When BaCaZr2O6 [Amm2] is calculated with PBEsol, the density is 5.284 g/cm³, the mean distance to the nearest neighbour is 2.144 Å, the lattice constant a is 8.256 Å, the lattice constant b is 5.833 Å, the lattice constant c is 5.950 Å and the mean distance from the Ca site to its 12 nearest neighbours is 2.908 Å.
We ran PBEsol on In3O4Br [P4/mmm] and found that its density is 6.420 g/cm³, its mean distance to the nearest neighbour is 2.290 Å, its lattice constant a is 3.847 Å, its lattice constant c is 8.533 Å and its mean distance from the Br site to its 22 nearest neighbours is 3.628 Å.
When Ti3Ag [Pm-3m] (-2% (001) biaxial strain) is calculated with PBE, the density is 6.158 g/cm³, the mean distance to the nearest neighbour is 2.839 Å, the shortest distance from Ag to its first shell of neighbours is 2.839 Å, the longest distance from Ag to its first shell of neighbours is 2.907 Å and the strain normal to the (001) plane is 2.626 %.
We ran PBEsol on Hf2Ti3O10 [C2/m] and found that its density is 7.475 g/cm³, its mean distance to the nearest neighbour is 2.023 Å, its lattice constant a is 10.76 Å, its lattice constant b is 4.905 Å, its lattice constant c is 7.664 Å and its β of the conventional cell is 133.5 °.
We ran PBEsol on Li2TaVSe6 [R3] and found that its density is 5.879 g/cm³, its mean distance to the nearest neighbour is 2.427 Å, its lattice constant a is 6.457 Å, its lattice constant c is 16.89 Å and its mean distance from the Se site to its first shell of neighbours is 2.545 Å.
We ran PBEsol on SnPb4SSe4 [C2/m] and found that its density is 7.847 g/cm³, its mean distance to the nearest neighbour is 2.972 Å, its lattice constant a is 14.15 Å, its lattice constant b is 4.262 Å, its lattice constant c is 10.45 Å and its β of the conventional cell is 119.5 °.
When AlB4N4Sb [Cm] is calculated with rev-vdW-DF2, the density is 3.005 g/cm³, the mean distance to the nearest neighbour is 1.551 Å, the lattice constant a is 18.33 Å, the lattice constant b is 2.686 Å, the lattice constant c is 5.756 Å and the β of the conventional cell is 104.7 °.
We ran PBEsol on KIrMnAs2 [I-4m2] and found that its density is 7.071 g/cm³, its mean distance to the nearest neighbour is 2.611 Å, its lattice constant a is 3.865 Å, its lattice constant c is 13.71 Å and its mean distance from the Ir site to its 4 nearest neighbours is 2.423 Å.
When HfZr2TiO8 [P2] (P2 site ordering, fraction of unlike pairs = 75%) is calculated with r2SCAN, the density is 5.502 g/cm³, the mean distance to the nearest neighbour is 2.009 Å, the lattice constant a is 5.576 Å, the lattice constant b is 11.17 Å, the lattice constant c is 5.900 Å and the β of the conventional cell is 118.1 °.
When TlAg2PS4 [I-42m] is calculated with PBEsol, the density is 5.521 g/cm³, the mean distance to the nearest neighbour is 2.320 Å, the lattice constant a is 6.556 Å, the lattice constant c is 8.108 Å and the mean distance from the Tl site to its 8 nearest neighbours is 3.256 Å.
We ran PBE on Li6SiWO8 [P-42m] and found that its density is 2.072 g/cm³, its mean distance to the nearest neighbour is 1.840 Å, its lattice constant a is 5.254 Å, its lattice constant c is 11.08 Å and its mean distance from the O site to its first shell of neighbours is 1.926 Å.
When Fe (iron) [Fm-3m] is calculated with PBEsol (remark: doubtful), the density is 9.277 g/cm³, the mean distance to the nearest neighbour is 2.418 Å, the lattice constant a is 3.419 Å and the mean distance from the Fe site to its 12 nearest neighbours is 2.418 Å. Experimentally, it has a = 3.59 Å (fcc, metastable fcc phase). Experimentally, Fe (Im-3m) has a density of 7.874 g/cm³ (at STP).
When WPBr [P-6m2] is calculated with rev-vdW-DF2, the density is 8.871 g/cm³, the mean distance to the nearest neighbour is 2.559 Å, the lattice constant a is 3.191 Å, the lattice constant c is 12.52 Å and the mean distance from the P site to its 3 nearest neighbours is 2.458 Å.
When WTi3 [R-3m] is calculated with r2SCAN, the density is 8.272 g/cm³, the mean distance to the nearest neighbour is 2.766 Å, the lattice constant a is 9.072 Å, the lattice constant c is 2.766 Å and the mean distance from the Ti site to its 8 nearest neighbours is 2.774 Å.
When MnPdCo2Ni4 [Pmm2] is calculated with PBEsol, the density is 9.626 g/cm³, the mean distance to the nearest neighbour is 2.467 Å, the lattice constant a is 3.518 Å, the lattice constant b is 3.542 Å, the lattice constant c is 7.116 Å and the mean distance from the Pd site to its 12 nearest neighbours is 2.530 Å.
When BiIn3Se2Te4 [Imm2] is calculated with r2SCAN, the density is 6.875 g/cm³, the mean distance to the nearest neighbour is 3.017 Å, the lattice constant a is 4.394 Å, the lattice constant b is 6.178 Å, the lattice constant c is 21.74 Å and the mean distance from the In site to its 6 nearest neighbours is 3.084 Å.